Pca2_1 Hf0.5Zr0.5O2 (001) slab in vacuum (6 cation layers), polar axis c, Hf and Zr in alternate planes, at -1.5% biaxial strain, with 1 × (OH⁻ added on the positive face and H⁺ added on the negative face) per 26 Å² cell
functional: r2SCAN+rVV10
remark: not checked against measurements
mean M–(μ_2-O) bond distance on the face with negative bound charge: 2.00 Å
average partial charge (Bader) of O with cation coordination number 2 at the negative polar surface: -1.24 e
mean M–(μ_3-O) bond distance on the face with negative bound charge: 2.15 Å
average partial charge (Bader) of O with cation coordination number 3 at the negative polar surface: -1.35 e
mean metal–OH distance for OH bonded to 2 metal atoms at the negative polar face: 2.18 Å
Bader charge averaged over OH species bonded to 2 cations at the surface with negative bound charge: -0.68 e

Pca2_1 HfO2 (110) slab in vacuum (8 cation layers), polar axis c, 1×2 cell, bare
functional: r2SCAN+rVV10
remark: not checked against measurements
⟨M–O⟩ bond length of 2-coordinated surface O atoms: 2.00 Å
avg. Bader charge of surface O (CN = 2): -1.26 e
⟨M–O⟩ bond length of 3-coordinated surface O atoms: 2.10 Å
avg. Bader charge of surface O (CN = 3): -1.31 e

free-standing (100)-cut membrane of rutile-structured TiO2 (P42/mnm) comprising 10 cationic layers, bare
functional: r2SCAN+rVV10
remark: not checked against measurements
mean bond distance from O to its 2 nearest-neighbor cations at the surface where the vacuum level is higher: 1.84 Å
average partial charge (Bader) of O with cation coordination number 2 at the higher-vacuum-level termination: -1.06 e
mean bond distance from O to its 3 nearest-neighbor cations at the surface where the vacuum level is higher: 1.99 Å
average partial charge (Bader) of O with cation coordination number 3 at the higher-vacuum-level termination: -1.20 e

Pca2_1 ZrO2 (101) slab in vacuum (8 cation layers), polar axis c, at -3% biaxial strain, with 1 × (OH⁻ added on the positive face and H⁺ added on the negative face) per 35 Å² cell
functional: r2SCAN+rVV10
remark: not checked against measurements
average bond length d_avg of O coordinated to 2 metal atoms at the surface with positive polarization charge: 2.01 Å
⟨q_Bader⟩ of O_2c at the positive polar surface: -1.27 e
average bond length d_avg of O coordinated to 3 metal atoms at the surface with positive polarization charge: 2.19 Å
⟨q_Bader⟩ of O_3c at the positive polar surface: -1.33 e
avg. OH–cation bond length (CN 2, positive polar face): 2.23 Å
average Bader charge of OH coordinated to 2 cations on the positively polarized surface: -0.70 e

unsupported (001) thin film of β-phase (C2/m) Ga2O3 with a thickness of 3 cation layers, indexed on a 12.2 × 3.0 × 5.8 Å cell, bare
functional: r2SCAN+rVV10
remark: not checked against measurements; it may have no barrier to the lower form; only metastable
mean cation–O bond length for 2-coordinate O on the lower-vacuum-level side: 1.83 Å
Bader charge averaged over O sites bound to 2 cations on the face of lower vacuum level: -1.24 e
mean cation–O bond length for 3-coordinate O on the lower-vacuum-level side: 1.93 Å
Bader charge averaged over O sites bound to 3 cations on the face of lower vacuum level: -1.23 e
mean cation–O bond length for 4-coordinate O on the lower-vacuum-level side: 2.00 Å
Bader charge averaged over O sites bound to 4 cations on the face of lower vacuum level: -1.28 e

a free-standing (010) film of 7 cation layers cut from θ (C2/m) Al2O3, indexed on a 11.8 × 2.9 × 5.6 Å cell, bare
functional: r2SCAN+rVV10
remark: not checked against measurements; it may have no barrier to the lower form; only metastable
⟨M–O⟩ bond length of 2-coordinated surface O atoms: 1.69 Å
avg. Bader charge of surface O (CN = 2): -1.62 e
⟨M–O⟩ bond length of 3-coordinated surface O atoms: 1.83 Å
avg. Bader charge of surface O (CN = 3): -1.66 e

free-standing (001)-cut membrane of rutile-structured GeO2 (P42/mnm) comprising 13 cationic layers, bare
functional: r2SCAN+rVV10
remark: not checked against measurements
⟨M–O⟩ bond length of 2-coordinated surface O atoms: 1.88 Å
avg. Bader charge of surface O (CN = 2): -1.17 e